First-principles data

Formula; System; Functional; Result
reactant-side complex along the gas-phase abstraction path from MoI4 + SiCl3 to MoI3 + SiCl3I; 2S + 1 = 4; ωB97X-D3(BJ); "r_Mo–I (bond cleaved in the reaction) 2.54 Å; Mayer bond order for the molybdenum–iodine bond that undergoes cleavage in the reaction 1.23; r_Si–I (bond formed during the reaction) 3.25 Å; Mayer bond index of the Si-I bond that the reaction creates 0.12"
an intermediate of the gas-phase ligand exchange MoO2I2 + BCl3 → MoO2ClI + BCl2I; singlet, with both the old and the new bonds; ωB97X-D3(BJ); "r_Mo–I (bond cleaved in the reaction) 2.71 Å; Mayer bond order for the molybdenum–iodine bond that undergoes cleavage in the reaction 0.82; r_B–Cl (bond cleaved in the reaction) 1.89 Å; Mayer bond order for the boron–chlorine bond that undergoes cleavage in the reaction 0.89; r_Mo–Cl (bond formed during the reaction) 2.62 Å; Mayer bond index of the Mo-Cl bond that the reaction creates 0.48"
the transition state of the gas-phase protolysis MoI4 + H2O2 → Mo(OOH)I3 + HI; triplet path; ωB97X-D3(BJ); "breaking Mo–I bond length 2.86 Å; breaking-bond Mo-I MBO 0.62; breaking H–O bond length 1.46 Å; breaking-bond H-O MBO 0.21; r_Mo–O (forming bond) 2.04 Å; Mayer bond order between the bond-forming Mo and O atoms 0.93"
transition structure for gas-phase ligand exchange, MoI4 + SiH3N(CH3)2 → Mo(N(CH3)2)I3 + SiH3I; on the triplet potential energy surface; ωB97X-D3(BJ); "breaking Mo–I bond length 2.81 Å; breaking-bond Mo-I MBO 0.61; breaking Si–N bond length 2.25 Å; breaking-bond Si-N MBO 0.35; r_Mo–N (forming bond) 2.02 Å; Mayer bond order between the bond-forming Mo and N atoms 0.76"
gas-phase reaction MoI4 + HCOOH → Mo(HCOO)I3 + HI; -; ωB97X-D3(BJ); "R_Mo–I (reacting bond in reactant 1) 2.53 Å; MBO of the reacting Mo–I bond in reactant 1 1.28; Hirshfeld charge of Mo in the first reactant 0.34 e; length of the reacting H–O bond in the second reactant 0.97 Å; Mayer bond order in reactant 2 of the H–O bond involved in the reaction 0.95"